DFT (PBEsol) gives the (110) face of RhIrFeSc in F-43m (film 4.4 angstroms in thickness) a net magnetic moment of 0.83 μB/atom.
optB88-vdW predicts that the (100) surface of LaFeSi2 in Cmcm (8.2 Å film) has a net magnetic moment of 0.45 μB/atom.
HISS gives a (110) surface slab of Cr₂Mg₂O₇ (~15 Å thick, indexed on the ordered crystal's axes) a net magnetic moment of 0.18 μB/atom.
DFT (PBEsol) predicts that Co2Ag3Cu in P3m1 has a net magnetic moment of 0.57 μB/atom.
PBEsol+SOC gives the (110) surface of ScTiCo2 in P4/mmm (4.2 Å film) a net magnetic moment of 0.00 μB/atom.
DFT (r2SCAN) predicts that the (11-20) surface of Ru2CoNi in R-3m (6.5 Å film) has a net magnetic moment of 0.92 μB/atom.
hybrid DFT (HSE06) gives the (001) face of Ga₄Fe₄Y₃ in I-43m (film 3.6 angstroms in thickness) a net magnetic moment of 0.82 μB/atom.
DFT (r2SCAN) predicts that Fe2PtPdGaSi in P4mm has a net magnetic moment of 0.82 μB/atom.